formula & system & functional & remark & Arrhenius activation energy at 250 °C, relative to the adsorbed state [eV] & log10 of the first-order rate constant for reaction of the adsorbed species, in s⁻¹, at 250 °C & log10 of the backward rate constant (s⁻¹) at 250 °C & log10 of the probability of reaction per gas-surface collision at 250 °C \\
\hline
hydroxylated m-HfO$_2$($\bar{1}$11) (2.3 terminal OH/nm², 2.3 bridging OH/nm²) & reaction Mo(CO)6 → Mo(CO)5* + CO, supercell area 1.31 nm², p$_{gas}$ = 10 Pa & transition-state theory on HSE06-D3(BJ)//r2SCAN+rVV10 & r2SCAN+rVV10 missed its lab check on sticking probabilities; with estimated vibrations & 1.29 & 0.8 & 2.4 & -8.4 \\